Simulation summary

## wurtzite-type AlN with scandium substituted on 29.2% of the cation sites, stress-free, one quasi-random Al34Sc14N48 cell, single domain
DFT-r2SCAN results
piezoelectric coefficient e33: 2.23 C/m2
piezoelectric coefficient e31: -0.70 C/m2
piezoelectric coefficient e15: -0.25 C/m2
thin-film piezoelectric stress constant e31,f (clamped): -1.92 C/m2

## wurtzite GaN with B on 4.17% of the cation sites, (0001) film at -3% biaxial strain, one quasi-random Ga46B2N48 cell, single domain
DFT-r2SCAN results
remark: not checked against measurements
piezoelectric coefficient e33: 0.33 C/m2
piezoelectric coefficient e31: -0.69 C/m2
piezoelectric coefficient e15: -0.43 C/m2
thin-film piezoelectric stress constant e31,f (clamped): -0.76 C/m2

## V- and N-doped o-Hf0.5Zr0.5O2 (Pca2₁), V on 6.25% of cation sites and N on 3.12% of anion sites, stress-free, one quasi-random Hf15Zr15V2O62N2 cell, single domain, axis 1 the long one and 3 along the polarization as counted from fluorite
DFT-r2SCAN results
remark: not checked against measurements; functionals disagree widely
piezoelectric coefficient e33: -1.56 C/m2

## wurtzite Al0.67Sc0.33N with La on 8.33% of the cation sites, (0001) film at +3% biaxial strain, one quasi-random Al28Sc16La4N48 cell, single domain
r²SCAN+rVV10 results
remark: not checked against measurements
piezoelectric coefficient e33: 3.27 C/m2
piezoelectric coefficient e31: -0.66 C/m2
piezoelectric coefficient e15: -0.24 C/m2
thin-film piezoelectric stress constant e31,f (clamped): -3.15 C/m2

## wurtzite AlN with B on 16.7% of the cation sites, (0001) film at +1% biaxial strain, one quasi-random Al40B8N48 cell, single domain
DFT-PBEsol results
remark: not checked against measurements
piezoelectric coefficient e33: 1.67 C/m2
piezoelectric coefficient e31: -0.49 C/m2
piezoelectric coefficient e15: -0.10 C/m2
thin-film piezoelectric stress constant e31,f (clamped): -1.04 C/m2

## Gd- and F-doped o-ZrO2 (Pca2₁), Gd on 12.5% of cation sites and F on 6.25% of anion sites, stress-free, one quasi-random Zr28Gd4O60F4 cell, single domain, axis 1 the long one and 3 along the polarization as counted from fluorite
DFT (LDA) results
remark: not checked against measurements
piezoelectric coefficient e33: -1.50 C/m2
piezoelectric coefficient e31: -0.90 C/m2
piezoelectric coefficient e32: -1.32 C/m2
piezoelectric coefficient e15: -0.09 C/m2
piezoelectric coefficient e24: 0.72 C/m2

## AlN (wurtzite), Mg content 8.33% and Zr content 8.33% of cation sites, (0001) film at -2% biaxial strain, one quasi-random Al40Mg4Zr4N48 cell, single domain
DFT (LDA) results
remark: not checked against measurements
piezoelectric coefficient e33: 1.63 C/m2
piezoelectric coefficient e31: -0.83 C/m2
piezoelectric coefficient e15: -0.53 C/m2
thin-film piezoelectric stress constant e31,f (clamped): -1.42 C/m2

## vacancy-compensated Ni-doped Pca2₁ ZrO2, Ni on 6.25% of cation sites and vacancies on 3.12% of O sites, stress-free, one quasi-random Zr30Ni2O62 cell, single domain, axis 1 the long one and 3 along the polarization as counted from fluorite
DFT (LDA) results
remark: not checked against measurements; the gap is narrow, which makes responses unsure
piezoelectric coefficient e33: -0.77 C/m2
piezoelectric coefficient e31: 0.86 C/m2
piezoelectric coefficient e32: -1.18 C/m2
piezoelectric coefficient e15: 0.17 C/m2
piezoelectric coefficient e24: 0.96 C/m2

## vacancy-compensated Sr-doped Pca2₁ Hf0.5Zr0.5O2, Sr on 3.12% of cation sites and vacancies on 1.56% of O sites, (111) film at -1% biaxial strain, one quasi-random Zr16Hf15SrO63 cell, single domain, axis 1 the long one and 3 along the polarization as counted from fluorite
DFT-r2SCAN results
remark: not checked against measurements
piezoelectric coefficient e33: -1.49 C/m2
piezoelectric coefficient e31: -1.46 C/m2
piezoelectric coefficient e32: -1.74 C/m2
piezoelectric coefficient e15: -0.23 C/m2
piezoelectric coefficient e24: 0.63 C/m2

## wurtzite-type AlN with yttrium substituted on 8.33% of the cation sites, (0001) film at +3% biaxial strain, one quasi-random Al44Y4N48 cell, single domain
DFT-PBEsol results
remark: not checked against measurements
piezoelectric coefficient e33: 2.49 C/m2
piezoelectric coefficient e31: -0.54 C/m2
piezoelectric coefficient e15: -0.15 C/m2
thin-film piezoelectric stress constant e31,f (clamped): -1.72 C/m2

## wurtzite Al0.83Sc0.17N with compensating vacancies on 4.17% of the cation sites and compensating vacancies on 4.17% of the N sites, stress-free, one quasi-random Al38Sc8N46 cell, single domain
DFT (LDA) results
piezoelectric coefficient e33: 2.39 C/m2
piezoelectric coefficient e31: -0.81 C/m2
piezoelectric coefficient e15: -0.29 C/m2
thin-film piezoelectric stress constant e31,f (clamped): -2.21 C/m2

## vacancy-compensated Tb-doped Pca2₁ HfO2, Tb on 12.5% of cation sites and vacancies on 3.12% of O sites, stress-free, one quasi-random Hf28Tb4O62 cell, single domain, axis 1 the long one and 3 along the polarization as counted from fluorite
DFT (LDA) results
remark: not checked against measurements
piezoelectric coefficient e33: -0.85 C/m2
piezoelectric coefficient e31: 0.17 C/m2
piezoelectric coefficient e32: -0.99 C/m2
piezoelectric coefficient e15: 0.32 C/m2
piezoelectric coefficient e24: 0.79 C/m2

## polar orthorhombic (Pca21) ZrO2 with Te on 12.5% of the cation sites, stress-free, one quasi-random Zr28Te4O64 cell, single domain, axis 1 the long one and 3 along the polarization as counted from fluorite
DFT (LDA) results
remark: not checked against measurements
piezoelectric coefficient e33: -1.10 C/m2
piezoelectric coefficient e31: -1.26 C/m2
piezoelectric coefficient e32: -1.27 C/m2
piezoelectric coefficient e15: -0.32 C/m2
piezoelectric coefficient e24: 0.67 C/m2

## wurtzite AlN with Sc on 33.3% of the cation sites, (0001) film at -3% biaxial strain, one quasi-random Al32Sc16N48 cell, single domain
DFT-PBEsol results
remark: not checked against measurements
piezoelectric coefficient e33: 1.56 C/m2
piezoelectric coefficient e31: -0.79 C/m2
piezoelectric coefficient e15: -0.48 C/m2
thin-film piezoelectric stress constant e31,f (clamped): -1.58 C/m2

## polar orthorhombic (Pca21) ZrO2 with Gd on 6.25% of the cation sites, Ti on 3.12% of the cation sites and compensating vacancies on 1.56% of the O sites, stress-free, one quasi-random Zr29Gd2TiO63 cell, single domain, axis 1 the long one and 3 along the polarization as counted from fluorite
DFT-r2SCAN results
remark: not checked against measurements
piezoelectric coefficient e33: -1.83 C/m2
piezoelectric coefficient e31: -2.89 C/m2
piezoelectric coefficient e32: -2.35 C/m2
piezoelectric coefficient e15: -0.35 C/m2
piezoelectric coefficient e24: 0.72 C/m2

## wurtzite AlN with B on 12.5% of the cation sites, stress-free, one quasi-random Al42B6N48 cell, single domain
DFT-r2SCAN results
remark: not checked against measurements
piezoelectric coefficient e33: 1.23 C/m2
piezoelectric coefficient e31: -0.46 C/m2
piezoelectric coefficient e15: -0.15 C/m2
thin-film piezoelectric stress constant e31,f (clamped): -0.81 C/m2